DFT results

CH₃CH₂I* → CH₃CHI* + H* on Ir(111) at a MeCp precoverage of 1.9 nm⁻², surface cell area 1.61 nm² by harmonic transition-state theory on RPBE//rev-vdW-DF2 (remark: the barrier may be too high, as the path starts above the reactants' lowest state; the reactant is unbound in this method, so this means little) -> log10(k_f/s⁻¹) at 200 °C -1.4, log10(k_f/s⁻¹) at 300 °C 1.0, log10(k_f/s⁻¹) at 400 °C 2.7
bare Al(111), reaction Pt(MeCp)Me3 → Pt(MeCp)Me2* + Me* (dissociative adsorption), 1.10 nm² cell by r2SCAN+rVV10 (remark: not checked against measurements) -> binding energy before reaction (negative if bound) -0.95 eV, reaction energy for the lowest-energy site found, from separated reactants to product -1.31 eV